{"formula": "*NH3 + *F → *NH2 + *HF on Ir(100)", "xc": "optB88-vdW//rev-vdW-DF2", "remark": "not checked against measurements", "energy of reaction with all species adsorbed separately [eV]": 0.16}
{"formula": "magnesium monoxide (MgO)", "case": "N atom occupying an O lattice site, total magnetization (μB): 2 for q = +1, 1 for q = 0", "xc": "r2SCAN", "remark": "such values missed their lab check", "1D effective phonon energy ħΩ, charge +1, +1/0 CCD [meV]": 52, "reorganisation energy λ for q = 0, starting at the q = +1 equilibrium geometry [eV]": 1.04, "mean number of phonons emitted (Huang–Rhys factor) on relaxing in charge state 0 from the charge +1 geometry": 15, "1D effective phonon energy ħΩ, charge 0, +1/0 CCD [meV]": 60, "FWHM at 0 K of the luminescence from electron capture by a centre of charge +1 [eV]": 0.65}
{"formula": "reaction Co(tmeda)Cl2* → CoCl2* + tmeda* on Si-terminated CoSi2(111) precovered with 8.1 Cl per nm²", "case": "1.49 nm² cell, tmeda: tetramethylethylenediamine", "xc": "harmonic transition-state theory on rev-vdW-DF2", "remark": "this method missed its lab check on clean surfaces' barriers; the surface itself rearranges; only an estimate, as no saddle converged; may be too fast, as any rise to the separated fragments isn't counted", "log₁₀ of the forward rate constant kf (s⁻¹) at 200 °C": -8.0, "log₁₀ of the forward rate constant kf (s⁻¹) at 300 °C": -3.9, "log₁₀ of the forward rate constant kf (s⁻¹) at 400 °C": -1.0, "common logarithm of the reaction probability per surface collision from the gas phase at 300 °C, layer blocking not included": -14.3}
{"formula": "substitutional W_Al at the coincidence boundary between Al3Sc (111) and two graphene sheets", "case": "1 solute per 0.87 nm², 3:16 surface-cell coincidence, twist 30°, graphene strain 1.8% and 1.8%", "xc": "r2SCAN+rVV10", "remark": "not checked against measurements; an idealized interface, with no sites tried inside the graphene", "solute binding energy at the most stable site relative to a substitutional site in bulk Al3Sc, negative if bound [eV]": 0.11}